DFT results

nickel (111) surface, bare before adsorption, with 28.9 × 10¹⁴ H atoms/cm² adsorbed (surface unit cell of 0.62 nm²) was studied in r2SCAN+rVV10 (remark: from a provisional projection), where its mean H-Ni ICOHP (added H bonded to 3 Ni, in an hcp hollow) equals -1.61 eV and its mean H-Ni bond order ICOBI (added H bonded to 3 Ni, in an hcp hollow) equals 0.22.